Task: estimate the LAK on r²SCAN geometries result for a Ga atom (bonded to 4 O; 3.60 Å from the defect) at interstitial H (charge +1; as a hydroxyl; nearest metals Zn at 2.2 Å, In at 2.5 Å, In at 2.6 Å, Ga at 2.6 Å and In at 2.7 Å) in amorphous InGaZnO4 (remark: such values missed their lab check; a learned potential made the glass).
Answer: ⁷¹Ga quadrupole coupling constant (C_Q) -8.5 MHz

Q: What does r2SCAN give for a Ga atom (bonded to 5 O; 3.46 Å from the defect) at interstitial H (charge -1; as a hydroxyl; nearest metals Zn at 2.3 Å, Ga at 2.4 Å, Ga at 2.4 Å, In at 2.8 Å and In at 3.2 Å) in non-crystalline In–Ga–Zn oxide with [In]:[Ga]:[Zn] = 1:3:2 (remark: such values missed their lab check; a learned potential made the glass; metals trap two of the electrons, and in HSE06 such forms are almost never as stable as charge +1; includes a lasting rearrangement of the glass)?
A: The ⁷¹Ga quadrupole coupling constant (C_Q) is 9.7 MHz and the electric-field-gradient (EFG) asymmetry η is 0.83.

Q: What does LAK on r²SCAN geometries give for a Ga atom (bonded to 5 O at 1.85 to 1.98 Å) in am-Ga$_2$O$_3$ (defect-free, melt-quenched sample 2) (remark: such values missed their lab check; a learned potential made the glass)?
A: The ⁷¹Ga quadrupole coupling constant (C_Q) is -6.4 MHz.